{"compound": "rutile VO2", "system": "(001) facet, t_film = 7.0 Å", "method": "r2SCAN", "remark": "doubtful", "surface formation energy [J/m^2]": 1.60}
{"compound": "Pb3Sn3SeTe5", "space_group": "P2/m", "system": "(110) surface, 3.9 Å film", "method": "MACE-MPA-0 (machine-learned potential)", "surface formation energy [J/m^2]": 0.32}
{"compound": "Sn2Ag2Ba", "space_group": "I4/mmm, tetragonal", "system": "(100) facet, t_film = 7.2 Å", "method": "PBEsol", "surface formation energy [J/m^2]": 0.81}
{"compound": "Ag4Zr", "space_group": "I4/m, tetragonal", "system": "(110) facet, t_film = 4.6 Å", "method": "r2SCAN", "surface formation energy [J/m^2]": 1.22}
{"compound": "HgCd2SSe2", "space_group": "I-4m2, tetragonal", "system": "(100) facet, t_film = 4.3 Å", "method": "PET-MAD-S 1.6 (machine-learned potential)", "surface formation energy [J/m^2]": 0.28}
{"compound": "Ga5Mn2", "space_group": "P4/mbm, tetragonal", "system": "(100) facet, t_film = 4.3 Å", "method": "r2SCAN", "surface formation energy [J/m^2]": 1.11}
{"compound": "Ag2Zr", "space_group": "I4/mmm, tetragonal", "system": "(100) facet, t_film = 5.3 Å", "method": "LDA", "remark": "doubtful: it includes the strain energy of another functional's geometry", "surface formation energy [J/m^2]": 1.97}
{"compound": "TiRhCoSn", "space_group": "F-43m", "system": "(110) surface, 6.5 Å film", "method": "PBEsol", "remark": "not the ground state", "surface formation energy [J/m^2]": 1.57}
{"compound": "CoEuO3", "space_group": "Pnma, orthorhombic", "system": "(001) facet, t_film = 10.5 Å", "method": "HSE06", "remark": "doubtful: it includes the strain energy of another functional's geometry", "surface formation energy [J/m^2]": 1.29}
{"compound": "Pd4Sc3Mg2", "space_group": "P-3m1, trigonal", "system": "(10-10) facet, t_film = 7.9 Å", "method": "HSE06", "remark": "doubtful: it includes the strain energy of another functional's geometry", "surface formation energy [J/m^2]": 1.30}
{"compound": "GaIn3AsSb3", "space_group": "R3m, rhombohedral", "system": "(11-20) facet, t_film = 4.5 Å", "method": "SevenNet-l3i5 (machine-learned potential)", "surface formation energy [J/m^2]": 0.29}
{"compound": "PdSrSb", "space_group": "P-6m2, hexagonal", "system": "(11-20) facet, t_film = 11.3 Å", "method": "HSE06", "remark": "doubtful: it includes the strain energy of another functional's geometry", "surface formation energy [J/m^2]": 0.88}